Simulation summary

Q: What does DFT-r2SCAN give for Ta2Co2InSb [I-42d]?
A: The electrons per atom (filled shells, Ta 5d) is 4.0, the band centre from the valence band top (filled shells, Ta 5d) is -2.06 eV, the electrons per atom (filled shells, Co 3d) is 8.0, the band centre from the valence band top (filled shells, Co 3d) is -1.65 eV, the electrons per atom (filled shells, In 5s) is 1.1 and the band centre from the valence band top (filled shells, In 5s) is -6.11 eV.

Q: What does DFT-r2SCAN give for Ag3SbF12 [P-1]?
A: The electrons per atom (filled shells, Ag 4d) is 9.2, the band centre from the valence band top (filled shells, Ag 4d) is -2.83 eV, the electrons per atom (filled shells, Sb 5s) is 0.6, the band centre from the valence band top (filled shells, Sb 5s) is -9.34 eV, the electrons per atom (filled shells, Sb 5p) is 0.8 and the band centre from the valence band top (filled shells, Sb 5p) is -6.16 eV.

Q: What does DFT-r2SCAN give for La5Ag4In [P4/mmm]?
A: The electrons per atom (filled shells, La 5d) is 2.2, the band centre from the Fermi level (filled shells, La 5d) is -1.73 eV, the electrons per atom (filled shells, La 4f) is 0.1, the band centre from the Fermi level (filled shells, La 4f) is -1.38 eV, the electrons per atom (filled shells, Ag 4d) is 9.7 and the band centre from the Fermi level (filled shells, Ag 4d) is -5.06 eV.

Task: estimate the DFT-r2SCAN result for cubic tripotassium hexafluoroaluminate.
Answer: electrons per atom (filled shells, K 3p) 6.0, band centre from the valence band top (filled shells, K 3p) -9.81 eV, electrons per atom (filled shells, Al 3p) 0.5, band centre from the valence band top (filled shells, Al 3p) -2.51 eV, electrons per atom (filled shells, F 2p) 5.8 and band centre from the valence band top (filled shells, F 2p) -1.23 eV